Simulation summary

rhombohedral AgC2O6Tl (space group R-3) was studied in r2SCAN shifted to the HSE06 gap, where its refractive index at long wavelengths equals 1.95, its electronic permittivity equals 3.81, its refractive index at 589 nm equals 2.07, its birefringence at long wavelengths equals 0.226, its birefringence at 589 nm equals 0.253 and its onset of direct absorption at 1 per μm equals 2.48 eV.